First-principles data

We ran r2SCAN0 on wurtzite-stannite Cu2CdGeS4 [Pmn21] and found that its calculated band gap is 2.71 eV. In the lab, it shows a band gap of 2.05 eV (orthorhombic).